amorphous HfO₂ surface with an OH density of 6.7 nm⁻², reaction O-H* + MoO2Cl2 → O-MoO2Cl* + HCl at a full inhibitor layer of 3-hexyne (bound by hexyne + H* → C6H11*; 2.5 per nm²), less one molecule per cell,, in-plane cell area 1.19 nm², pressure of the gas 10 Pa | transition-state theory on r2SCAN+rVV10 (remark: not checked against measurements; from a constrained structure, not a true saddle; one patch of a glass that a learned potential made; with estimated vibrations) | log10 of the net rate per site in s⁻¹, ignoring competing reactions (250 °C) 4.2 | log10 of the net rate per site in s⁻¹, ignoring competing reactions (400 °C) 4.2 | log10 of the net rate per site in s⁻¹, ignoring competing reactions (550 °C) 4.1